Calculated properties

GGA-PBEsol gives the solute Bi on the (111) surface of Cu [Fm-3m] (unreconstructed, with the A step (close-packed, with a square microfacet), on the vicinal (557) surface with terraces 12.4 Å wide, one Bi per 7.6 Å of step, with Bi in place of a top-layer Cu atom at the step's foot) (remark: converged only to about 0.04 eV) a WF shift vs. the pristine surface of -0.02 eV.